| Compound | Symmetry | Case | Theory | Remark | Result | lab value |
|---|---|---|---|---|---|---|
| neptunium nickel silicide (NpNi2Si2) | I4/mmm | +0.75% biaxial strain in the (110) plane | PBEsol | doubtful: the result may have an error that comes from the set-up or the analysis | largest on-site spin moment 3.232 Bohr magnetons | - |
| silver chromium oxide (Ag2CrO2) | P-3m1 | spins up-up-down | HSE06 | - | largest on-site spin moment 2.772 Bohr magnetons | - |
| Na2AuCoO4 | Pm | +2% biaxial strain in the (100) plane | HSE06 | - | largest on-site spin moment 1.791 Bohr magnetons | - |
| Mg6OsS6O2 | I4/mmm | - | PBEsol | - | largest on-site spin moment 0.898 Bohr magnetons | - |
| sodium barium vanadium fluoride (NaBaVF6) | P312 | -0.5% biaxial strain in the (0001) plane | PBEsol | - | largest on-site spin moment 1.797 Bohr magnetons; E_strain 0.378 meV atom⁻¹; average in-plane stress (σxx + σyy)/2 (tensile > 0) -0.318 GPa | - |
| CsRbMnCl4Br2 | I-4m2 | on the lattice of CsKMnCl4Br2 | HSE06 | - | largest on-site spin moment 3.396 Bohr magnetons | - |
| AgNi2IO6 | R3 | +1% biaxial strain in the (0001) plane | HSE06 | not the ground state | largest on-site spin moment 1.778 Bohr magnetons; E_strain 1.924 meV atom⁻¹; average in-plane stress (σxx + σyy)/2 (tensile > 0) 2.640 GPa | - |
| CaIrO3-type MnGeO3 | - | - | r²SCAN | not the ground state | largest on-site spin moment 4.439 Bohr magnetons | MnGeO3 (orthopyroxene (enstatite type), Pbca): ordered moment 4.27 μB (for Mn, 4.2 K, first Mn sublattice, neutron diffraction) |
| half-Heusler TbNiBi | - | - | r²SCAN | - | largest on-site spin moment 6.010 Bohr magnetons | - |
| Gd2CN2O2 | P-3m1 | - | HSE06 | - | largest on-site spin moment 6.864 Bohr magnetons | - |
| VS2 | Pa-3 | spins up-up-down-down | r²SCAN | - | largest on-site spin moment 2.183 Bohr magnetons; energy with respect to the calculation started from parallel spins 89.65 meV per V atom | - |
| C10H24Cu2N4O8 | P-1 | at 8 GPa | LDA | not the ground state | largest on-site spin moment 0.000 Bohr magnetons | - |
| lanthanum nickel zirconium oxide (La2NiZrO6) | R-3 | - | r²SCAN | not the ground state | largest on-site spin moment 1.680 Bohr magnetons | - |
| Sr2UCu2S5 | C2/m | +3% uniaxial strain along [001], other dimensions held | HISS | - | largest on-site spin moment 1.885 Bohr magnetons | - |
| C6H16CoN10O8 | P-1 | +3.6% biaxial strain in the (001) plane | HSE06+D3 | - | largest on-site spin moment 2.759 Bohr magnetons | - |
| intermetallic TiWAl10 | P312 | +1.5% biaxial strain in the (0001) plane | PBEsol | doubtful | largest on-site spin moment 0.238 Bohr magnetons | - |
| perovskite SrFeO3 | - | spins parallel | HSE12s | - | largest on-site spin moment 3.894 Bohr magnetons | SrFeO3 (cubic perovskite, Pm-3m): ordered moment 2.7 μB (for Fe, spiral order, near-stoichiometric oxygen) |
| MgMnTeO6 | P312 | at 2 GPa | mTASK | not the ground state | largest on-site spin moment 3.110 Bohr magnetons | - |
| wolframite-type FeNbO4 | - | -2% biaxial strain in the (001) plane | HSE06 | - | largest on-site spin moment 4.232 Bohr magnetons | - |
| ZrCrSb | Pnma | - | HSE06 | - | largest on-site spin moment 3.664 Bohr magnetons | - |
| sodium manganese fluoride (Na2MnF6) | P-31m | spins ferromagnetic | r²SCANh | - | largest on-site spin moment 2.620 Bohr magnetons | - |
| lanthanum gadolinium selenide (La6GdSe8) | Fm-3m | - | r²SCAN | - | largest on-site spin moment 7.088 Bohr magnetons; polycrystalline Poisson's ratio ν (Hill average) 0.268; polycrystalline longitudinal elastic wave velocity vl 4.237 km/s; vt (polycrystal) 2.384 km/s; θD from the mean sound velocity 254.3 K | - |
| sodium copper bromide (Na2CuBr4) | Cmmm | - | HSE06 | - | largest on-site spin moment 0.610 Bohr magnetons | - |
| rubidium praseodymium selenide (RbPrSe2) | R-3m | +1.6% biaxial strain in the (10-10) plane | HSE06 | - | largest on-site spin moment 1.912 Bohr magnetons | - |